Calculated properties

Within DFT (PBE), an Au dopant on a Ru site (Au$_{Ru}$) in RuZrP in P31m (1 out of 9) is found to have a density of states within about 0.4 eV of the Fermi level of 0.529 states/eV per atom.
Within revPBE, hexagonal TiB$_{2}$ is found to have a density of states within about 0.4 eV of the Fermi level of 0.134 states/eV per atom.
Within r²SCAN+rVV10, Pt$_{3}$PdSr$_{2}$ in R$\bar{3}$m is found to have a density of states within about 0.4 eV of the Fermi level of 0.513 states/eV per atom.
Within DFT (PBEsol), Ni substituting for Fe in CrFeB4 in P-6m2 (1 in 4) is found to have a density of states within about 0.4 eV of the Fermi level of 0.454 states/eV per atom.
CsCoCl3 in P63/mmc was studied in DFT (LDA) (remark: doubtful), where its density of states within about 0.4 eV of the Fermi level equals 0.603 states/eV per atom and its spin polarisation near the Fermi level equals -99.39 %.
Within DFT (r2SCAN), Sn$_{4}$Pd in Ccce (remark: doubtful) is found to have a density of states within about 0.4 eV of the Fermi level of 0.411 states/eV per atom.
TiWHf$_{2}$O$_{8}$ in Cmmm was studied in DFT (LDA) (remark: doubtful), where its density of states within about 0.4 eV of the Fermi level equals 0.511 states/eV per atom.
Hg substituting for Al in A15 Mo3Al in Pm-3n (1 in 8) was studied in DFT (PBEsol), where its density of states within about 0.4 eV of the Fermi level equals 0.446 states/eV per atom.
Within DFT (r2SCAN), 4Hb-TaSe$_{2}$ (remark: doubtful) is found to have a density of states within about 0.4 eV of the Fermi level of 0.509 states/eV per atom.
Within DFT (r2SCAN), Ir$_{3}$Y$_{5}$ in P4/ncc is found to have a density of states within about 0.4 eV of the Fermi level of 0.629 states/eV per atom.
A neutral N vacancy (site 8 of 8) in TaW7N8 in Pm (32-atom cell) was studied in DFT (r2SCAN), where its density of states within about 0.4 eV of the Fermi level equals 0.409 states/eV per atom.
Within DFT (PBE), a B dopant on a C site (B$_{C}$) in V$_{2}$CN in P4/mmm (25% B-doped) is found to have a density of states within about 0.4 eV of the Fermi level of 0.620 states/eV per atom.
A neutral Ga-on-P antisite (Ga$_{P}$) in Ga$_{4}$N$_{3}$P in P3m1 (periodic cell with 32 atoms) was studied in DFT (PBE), where its density of states within about 0.4 eV of the Fermi level equals 0.054 states/eV per atom.
Hf2Zr3NbN6 in P3m1 was studied in DFT (PBEsol), where its density of states within about 0.4 eV of the Fermi level equals 0.285 states/eV per atom.
Within DFT (PBE), GeSi$_{3}$ in C2 is found to have a density of states within about 0.4 eV of the Fermi level of 0.131 states/eV per atom.
Within rSCAN, MoSi$_{2}$C$_{3}$ in P3m1 is found to have a density of states within about 0.4 eV of the Fermi level of 0.313 states/eV per atom.